compound & symmetry & case & method & result \\
\hline
IrMgIn$_{3}$ & Pm$\bar{3}$m, No. 221 & lattice parameters set to CoMgIn$_{3}$ values & LDA & N(E) within ~0.2 eV of E$_{F}$ 0.428 states/eV per atom \\
Au$_{4}$Cu$_{3}$In & I4/mmm, No. 139 & - & PET-OMAD-S (machine-learned potential) & E$_{f}$ -0.07 eV per atom \\